{"formula": "phosphorus impurity at the CSL Σ3 (112)[1-10] symmetric tilt boundary in face-centred cubic iridium", "case": "substituting for Ir 0.5 Å from the boundary plane, one solute atom per 0.72 nm²", "xc": "r²SCAN", "remark": "this method missed its lab check", "solute segregation energy, referenced to a substitutional site in bulk Ir (negative values favour segregation) [eV]": -1.04}